First-principles data

Q: What does r2SCAN+rVV10 give for the band of the O-H stretch of OH bonded to Hf (one mode per cell) at the reacting site before the step OH* + EtSH → SEt* + H2O on hydroxylated monoclinic HfO2(-111), with 2.3 terminal OH and 2.3 bridging OH per nm² (1.3 nm² cell) (remark: such values missed their lab check in r2SCAN+rVV10)?
A: The ν̃_harm is 3809 cm⁻¹, the ν_anh (Morse estimate) is 3623 cm⁻¹ and the ν̃_harm with H replaced by ²H is 2772 cm⁻¹.

Task: estimate the r²SCAN result for an O atom (bonded to 2 In, 1 Ga and 1 Zn; to 2 In and 1 Ga without the defect; 3.03 Å from the defect) at an O vacancy (charge +2; the missing O was bonded to 2 In, 1 Ga and 1 Zn; nearest metals In at 2.2 Å, Ga at 2.3 Å, In at 2.3 Å, Zn at 2.9 Å and Zn at 3.4 Å) in amorphous phase of In-Ga-Zn-O with 2:1:3 cation stoichiometry (remark: such values missed their lab check; a learned potential made the glass; includes a lasting rearrangement of the glass; the sign means little, as η is near 1).
Answer: ¹⁷O quadrupolar coupling constant C_Q -4.36 MHz and electric-field-gradient (EFG) asymmetry η 0.94